First-principles data

HfO2 in Pca21, Sc on Hf's site next to Ti on Hf's site, charge 0, spin 1/2, about C1 symmetry, nucleus: Hf with 7 O at 2.03 to 2.26 Å, 4.65 Å from the atom with the most spin by DD-PBE0 on HSE06 geometries (remark: a lower, rearranged state exists; the electron may be partly the host's own) → local spin population from Voronoi analysis 0.001 electrons